First-principles data

[PBE+U] CaCrF4O (#43): lattice constant a = 9.892 Å, lattice constant b = 25.22 Å, lattice constant c = 6.653 Å